Q: What does HSE06 hybrid DFT give for substitutional C on an O site with added H near the amorphous Al2O3/amorphous InGaZn4O7 interface (1.9 Å into the amorphous InGaZn4O7 from interface 1) (remark: one site in one model; the glass itself may hold the carrier; the passivant doesn't stay bonded at the defect; includes a wider rearrangement of the stack; this method missed its lab check)?
A: The ε(0/-1) − E_VBM, a-InGaZn4O7 is 2.44 eV.

Q: What does TASK give for interstitial O near the interface of amorphous HfO2 on amorphous InGaZn4O7 (1.0 Å into the amorphous InGaZn4O7 from interface 2, bonded to 2 O at charge +2, bonded to 2 Hf + 1 Zn at charge -2) (remark: one site in one model; a metastable level in HSE06; the glass itself may hold the carrier; the defect moves or rebonds away from this site; not converged with the cell's size; its depth differs with its charge; the same calculation in HSE06 missed its lab check)?
A: The ε(0/-1) − E_VBM, a-InGaZn4O7 is 1.70 eV.